elementary step MoO(CH3)Cl2* + * → Mo(CH3)Cl2* + O* on Mo(110) by harmonic transition-state theory on optB88-vdW//rev-vdW-DF2 (remark: the same calculation in rev-vdW-DF2 missed its lab check on barriers; a bond is so stretched that an adsorbate may be little more than its pieces; an earlier saddle may be higher; further bonds break past the saddle) → log10 of the forward rate constant in s⁻¹ (200 °C) 11.9, log10 of the forward rate constant in s⁻¹ (300 °C) 12.1, log10 of the forward rate constant in s⁻¹ (400 °C) 12.2
the reaction CH2CHC(O)CHCCHC* + O* → CHCHC(O)CHCCHC* + OH* on Ru(0001) by harmonic transition-state theory on RPBE//rev-vdW-DF2 → log10 of the forward rate constant in s⁻¹ (200 °C, per site at unit coverages) -2.9, log10 of the forward rate constant in s⁻¹ (300 °C, per site at unit coverages) -0.1, log10 of the forward rate constant in s⁻¹ (400 °C, per site at unit coverages) 1.9, log10 of the backward rate constant in s⁻¹ (300 °C, per site at unit coverages) 3.5